Calculated properties

DFT (PBE) predicts that orthorhombic CsGeI2Br in Pmmm (+2% biaxial strain in the (001) plane) has an effective mass of electrons of 0.22 m0.

DFT (PBE) gives tetragonal MnO2 in P4_2nm (+1% biaxial strain in the (001) plane) an effective mass of electrons of 1.37 m0.